Computed values

crystal & symmetry & theory & remark & highest-frequency Γ mode without LO–TO splitting [cm^-1] \\
\hline
GaHg₂AgO₄ & I4̄2m, #121 & PBEsol & without LO-TO splitting & 602 \\